Simulation summary

crystal; symmetry; system; theory; result
rhombohedral Ti3C2; R-3m, #166; -; r2SCAN+rVV10; E_form -0.90 eV atom⁻¹
SiSe2; I-42d; at 3 GPa; DD-RSH-CAM; theoretical E_g (direct) 3.176 eV
trigonal Pt2Se3Te; P3m1, #156; P = 1 GPa; r2SCAN+D3(BJ); atomic volume 21.1 A^3/atom
InCdVBr6; P312; on the lattice of InMnVBr6; optB86b-vdW; magnetization M 0.23 Bohr magnetons per atom
hexagonal CuInSn; P6_3mc, #186; -; hybrid DFT (HSE06); theoretical band gap 0.00 eV
tetragonal Ca2TaO4; I4/mmm, #139; P = 2 GPa; HSE12; atomic volume 13.2 A^3/atom
orthorhombic Pd6In3Mg2Ga; Cmmm, #65; -; SOGGA11; theoretical band gap 0.00 eV
cubic KCaIrH6; F-43m, #216; -; DFT (LDA); incompressibility 45 GPa
tetragonal FeRh3Al2; P4/mmm, #123; uniaxially strained by -1.5% along [100]; DFT (LDA); "N(E) within ~0.2 eV of E_F 0.528 states/eV per atom; spin polarization near the Fermi level -62.66 %; maximum local spin moment 3.014 μB"
trigonal TiWNbC3; P3m1, #156; -; DFT (r2SCAN); theoretical band gap 0.00 eV
tetragonal B2NP; P-4m2, #115; -; LAK; E_form -0.39 eV atom⁻¹
cubic MnTiF6 (manganese(II) hexafluorotitanate); Fm-3m, #225; -; r2SCAN+SOC; theoretical band gap 2.06 eV